Cu$_2$CrSe$_4$, Al incorporated on the Cu sublattice in a sheet, 1/8 substitution / r2SCAN / ionization potential (IP): 5.42 eV
(010)-oriented Rb$_2$ZrCl$_4$Br$_2$ surface (C2/m, no. 12), film thickness 7.2 Å / optPBE-vdW / ionization potential (IP): 7.12 eV
CuF$_3$, two-dimensional crystal / r2SCAN+D4 / ionization potential (IP): 10.17 eV
(010)-oriented Rb$_2$CaZn$_2$Se$_4$ surface (C2/m, no. 12), film thickness 8.2 Å / r2SCAN / ionization potential (IP): 4.24 eV
Bi$_2$Se$_2$Te, S incorporated on the Se sublattice (3-fold site) in a sheet, x_S = 12.5% / PBEsol (remark: doubtful) / ionization potential (IP): 5.43 eV
MgAl2Se4, In substituting for Al in a sheet, 1 in 8 / mBEEF / ionization potential (IP): 5.50 eV
RhClI$_2$ (C2/m, no. 12), two-dimensional crystal, 2 monolayers / HSE12s / ionization potential (IP): 6.56 eV
YAlO$_3$, (010) thin film, ca. 11 Å thick, in the ordered crystal's own setting, outermost O sites occupied by Se / HSE06 / ionization potential (IP): 5.90 eV